RPBE ΔSCF on r2SCAN+rVV10 geometries run on pristine NiSi(010) in the Pnma setting with b as the smallest lattice parameter, Cl atom (bonded to Ga, and to Ni of the surface) of intact adsorbed GaCl3, adsorption density 0.89 nm⁻² (remark: its lab check passed, but had no case like this; the thin slab distorts; the surface is metastable, as it has a lower form; partly dissociated, with a bond stretched by over 18%; at best metastable, as a reacted form is lower) finished: core-level Cl 2p3/2 binding energy (from the Fermi level, calibrated to one measured line) = 198.58 eV
HSE06 ΔSCF on r2SCAN+rVV10 geometries run on hydroxylated monoclinic HfO₂(001) surface (7.6 bridging OH/nm²), Cl atom (bonded to Al; accepting an H bond from O; one of 2 alike) of intact adsorbed AlCl3, adsorption density 0.95 nm⁻² (remark: its lab check passed, but had no case like this; at best metastable, as a reacted form is lower) finished: core-level Cl 2p3/2 binding energy (from the vacuum level of the adsorbate-free surface, calibrated to one measured line) = 204.25 eV